Computed values

- TiP2O6F2 in P-3m1, isolated sheet, 1 layer thick: HSE06+D3 calculated direct band gap 4.156 eV, hole conductivity effective mass (directional harmonic mean) 1.226 m_e
- MgWRh2(110) surface in P4/mmm, 8.1 Å thick layer: DFT-r2SCAN N(E) within ~0.2 eV of EF 0.715 states/eV per atom
- Ta2V3Co in R-3m, Co_V^0 center, 24-atom host supercell: DFT-PBEsol N(E) within ~0.4 eV of EF 1.141 states/eV per atom
- Ti2ZnN in P63/mmc, Ru_Zn center, on 1 of 8 sublattice sites: DFT-r2SCAN lattice parameter a 2.980 angstrom, c 13.37 angstrom, average distance from the impurity site to the 12 nearest atoms 2.861 angstrom, change in cell volume per atom -1.148 %
- Ti3Ir3SiGe2 in P-62m: DFT-PBEsol (remark: doubtful: the cell and its end members may not have kept one structure) TiIrGe–TiIrSi mixing energy (P-62m endmembers as reference) -25.80 meV atom⁻¹
- ZrTiN in Pmmn: DFT-HSE06 K0 167 GPa
- rock-salt ScS in Fm-3m, Co substituting for Sc, 1 in 16: PBEsol+DMFT largest paramagnetic-state d-shell local moment at long times 0.128 μ_B, maximum equal-time d-shell moment 1.366 μ_B
- BaPbZr2O6 in Fm-3m: DFT-r2SCAN (remark: doubtful) hole conductivity effective mass (directional harmonic mean) 1.586 m_e
- MoRu7Co2 in Cm, neutral Ru vacancy (site 7 of 7), 30-atom cell, from the pure elements: DFT (LDA) (remark: doubtful: it includes the strain energy of another functional's geometry) formation energy E_f 2.89 eV
- MoB in C2/c, Au substituting for Mo, 1 in 14: r2SCAN-L (remark: doubtful: it includes the strain energy of another functional's geometry) substitution energy 3.66 eV
- Tl2SeCl2Br4 in I4/m, v_Se^0 center, 36 atoms per supercell, pure elements as reference: DFT (LDA) (remark: doubtful: it includes the strain energy of another functional's geometry) formation energy E_f 3.05 eV
- ordered Mg0.5Hg0.5Te(110) surface in I-42d, 9.1 Å thick layer: r2SCAN+D3(BJ) valence band maximum below the vacuum level 5.61 eV
- Au3Ag2Zn2(001) surface in C2/m, 6.3 Å thick layer: DFT-HSE06 (remark: doubtful) work function φ 4.68 eV
- Y2ScAg3S6 in P31m: DFT-PBEsol formation energy from the elements -1.33 eV per atom
- CuBiO3 in P21/c: MACE-MPA-0 (machine-learned potential) K0 41 GPa
- NpN in Fm-3m, (001) surface, 4.8 Å film: PBEsol+SOC work function φ 3.12 eV